Calculated properties

crystal & symmetry & case & theory & formation energy from the elements [eV/atom] \\
\hline
Ag$_4$Au$_2$InSn & P3m1 & 1/1 superlattice & DFT (LDA) & 0.04 \\